Computed values

At the HSE06 + SOC level, electrons in MgHg2S3 (Cmc21) shows a highest power factor normalised by the relaxation time at 300 K of 1.7 ×10¹⁰ W/(m K² s), a highest power factor normalised by the relaxation time at 600 K of 4.6 ×10¹⁰ W/(m K² s) and a highest power factor normalised by the relaxation time at 900 K of 8.2 ×10¹⁰ W/(m K² s). At the DFT (r2SCAN) level, ScAlB2O6 (#148) (at 600 K) shows a phonon thermal conductivity in the a direction inside one 100 nm grain of 8.5 W/m-K, a grain-interior phonon thermal conductivity parallel to b at 100 nm grain size of 8.5 W/m-K and a κL ∥ c (within one 100 nm grain) of 6.7 W/m-K. At the r2SCAN + SOC level, hole carriers in Ca3Sr2Sb4 (#14) (remark: The undoped crystal's own electrons and holes change the coefficient by 10 μV/K or more up to 10¹⁸ per cm³ at 300 K, up to 10²⁰ at 600 K and up to 10²⁰ at 900 K, and the second set's often at heavier doping and lower temperature too. Those values, of which some even have their sign reversed, hang on the gap, and on giving electrons and holes the same relaxation time. r2SCAN usually makes a gap too narrow. HSE06 gives these bands a gap of 0.52 eV) shows a thermopower S with 1e+18 carriers/cm³ at 300 K of 344 uV/K, a thermopower S with 1e+19 carriers/cm³ at 300 K of 319 uV/K, a thermopower S with 1e+20 carriers/cm³ at 300 K of 153 uV/K and a thermopower S with 1e+21 carriers/cm³ at 300 K of 55 uV/K. At the HSE06 + SOC level, Ag2SrSe2 (#164) shows an undoped a-axis Seebeck coefficient at 900 K of -570 uV/K and a Sc (undoped, 900 K) of -501 uV/K. At the DFT (r2SCAN) level, Sn5Y2 (#59) shows a ρa(300 K) of 17 uOhm cm, a ρ (I ∥ b) at 300 K of 22 uOhm cm and a c-axis resistivity at 300 K of 82 uOhm cm. At the r2SCAN+rVV10 and r2SCAN level, AsSe2 (C2) shows a Frohlich coupling strength for holes of 0.488, a hole polaron stabilization energy of 9.5 meV, a polaron mass for holes of 0.52 m_e and an effective LO phonon energy ħω_LO of 20 meV. At the DFT (r2SCAN) level, Sm2SiO4Te (#57) (at 300 K) shows a phonon frequency below which 50% of the heat is carried of 57 1/cm and a phonon frequency below which 90% of the heat is carried of 172 1/cm. According to r2SCAN+rVV10, ThBa2Li2Se5 (#12) has an enthalpy of formation of -2.03 eV/atom.